{"formula": "amorphous InGaZnO_x (In/Ga/Zn molar ratio 1/1/2)", "case": "Ga atom (bonded to 5 O at 1.89 to 2.08 Å), defect-free, quenched sample 2", "xc": "HSE06 on r2SCAN geometries", "remark": "such values missed their lab check; a learned potential made the glass", "quadrupole coupling C_Q of ⁷¹Ga [MHz]": -11.5}
{"formula": "gas-phase reaction MoEt6 → MoHEt5 + C2H4", "xc": "transition-state theory on CCSD(T)//PBE0-D3(BJ)", "remark": "not checked against measurements", "log10 of the high-pressure rate constant in s⁻¹ (200 °C)": 4.0, "log10 of the high-pressure rate constant in s⁻¹ (300 °C)": 5.7, "log10 of the high-pressure rate constant in s⁻¹ (400 °C)": 7.0}
{"formula": "gaseous SeI4", "case": "name: selenium tetraiodide", "xc": "ωB97X-D3(BJ)", "shortest Se-I distance (center to ligand) [Å]": 2.479, "longest Se-I distance (center to ligand) [Å]": 2.718, "smallest I-Se-I angle [degrees]": 92, "largest I-Se-I angle [degrees]": 173}
{"formula": "cubic BN", "sg": "F4̄3m, cubic", "case": "Bi_N at the (111) CTB, a rotation twin, charge 0", "xc": "DFT-r2SCAN", "Bader charge of Bi (on the site nearest the fault plane) [e]": 0.09, "distance from Bi to its nearest atom (on the site nearest the fault plane) [Å]": 1.968, "Bader charge of Bi (far from the fault) [e]": 0.11, "distance from Bi to its nearest atom (far from the fault) [Å]": 1.964, "relaxation volume (far from the fault) [Å³]": 22.5}
{"formula": "aqueous cleavage of the Si-O bond of Si(OH)-O at a bridgehead of the cage Si(OSiH2O)3SiH (a cluster model of SiO2) by acid hydrolysis with H3O⁺", "case": "3 further explicit waters, etchant at 1 mol/L, associative path", "xc": "PBE0-D3(BJ)/SMD//B3LYP-D4", "remark": "this method missed its lab check; probably too high, as the hydronium must stay beside the bond", "Gibbs energy of the product complex relative to the separated reactants (25 °C) [kJ/mol]": 40.1}
{"formula": "Ir adatom on Rh(111)", "xc": "transition-state theory on PBEsol", "remark": "the same calculation in r2SCAN+rVV10 missed its lab check on barriers; functionals disagree on its spin", "rate per path of hopping in the easiest direction (25 °C) [s⁻¹]": 3.7e+08, "rate per path of hopping in the easiest direction (100 °C) [s⁻¹]": 2.1e+09, "rate per path of hopping in the easiest direction (250 °C) [s⁻¹]": 1.5e+10, "rate per path of hopping in the easiest direction (400 °C) [s⁻¹]": 4.6e+10}
{"formula": "rutile-type RuO₂", "xc": "r2SCAN+rVV10//rev-vdW-DF2", "remark": "not checked against measurements; open d shells are described poorly without a U", "harmonic free energy of formation at 200 °C (from solid Ru and O2 gas at 1 bar) [eV/atom]": -0.925, "harmonic free energy of formation at 300 °C (from solid Ru and O2 gas at 1 bar) [eV/atom]": -0.861, "harmonic free energy of formation at 400 °C (from solid Ru and O2 gas at 1 bar) [eV/atom]": -0.799}
{"formula": "3C-SiC (F-43m) with As on 3.7% of the Si sites (1.8×10²¹ cm⁻³)", "case": "periodic array of neutral dopants, at the undoped r2SCAN lattice, no spin-orbit coupling", "xc": "LAK on r2SCAN geometries", "remark": "not checked against measurements", "number of free electrons per dopant": 1}
{"formula": "otherwise clean silicon (001)-(2×1) surface whose top atomic layer is germanium", "case": "reaction Si2H5* → SiH2* + SiH3* (decomposition of an adsorbed fragment; the group's SiH3 moves to a surface Ge atom that is three or more bonds from its site, and its Si atom bonds to a surface Ge atom that is two bonds from its site) at the two atoms of one dimer (Ge-Si2H5 and Ge-H), 2.36 nm² cell", "xc": "RPBE//r2SCAN+rVV10", "remark": "not checked against measurements; a state with two lone dangling bonds may have a lower, spin-polarized form", "reaction energy [eV]": 0.59}
{"formula": "the fourth transition state in the aqueous cleavage of the Si-N bond of Si(NH2)2-NH in the ring Si(NH2)2NH(SiH2NH)2 (a cluster model of silicon nitride) by HF2⁻", "case": "3 further explicit waters, etchant at 1 mol/L, associative path; at this point: Si-N breaks", "xc": "B3LYP-D4/C-PCM", "Si-N distance (bond to the leaving group) [Å]": 2.469, "magnitude of the imaginary frequency [cm-1]": 161}
{"formula": "Si(111) with a monolayer of H (one on each outermost Si atom)", "case": "etch step (*Si)3Si(OH) + HF(g) → (*Si)2SiF(OH) + *SiH (HF breaking the Si-Si back bond), 1.15 nm² cell", "xc": "HSE06-D3(BJ)//r2SCAN+rVV10 with a ωB97M-V cluster correction", "remark": "not checked against measurements", "adsorption energy before reaction (negative if bound) [eV]": -0.41, "reaction energy (from the separated reactants to the product) [eV]": -0.58}
{"formula": "3C-SiC", "sg": "F-43m, cubic", "case": "C-site Mn, charge +1, 2 unpaired electrons, Mn relaxed off the site, like an interstitial beside a vacancy", "xc": "DFT-PBEsol", "remark": "from a small supercell, whose images affect the defect strongly", "distance from Mn to Si (the 3 nearest Si among the neighbors of Mn and of its starting site) [Å]": 2.15, "stretching force constant between Mn and Si (the 3 nearest Si among the neighbors of Mn and of its starting site) [eV/Å²]": 13.2, "distance from Mn to C (the 3 nearest C among the neighbors of Mn and of its starting site) [Å]": 2.21, "stretching force constant between Mn and C (the 3 nearest C among the neighbors of Mn and of its starting site) [eV/Å²]": 3.6, "distance from Mn to Si (the 4th nearest Si among the neighbors of Mn and of its starting site) [Å]": 2.87, "stretching force constant between Mn and Si (the 4th nearest Si among the neighbors of Mn and of its starting site) [eV/Å²]": -1.9}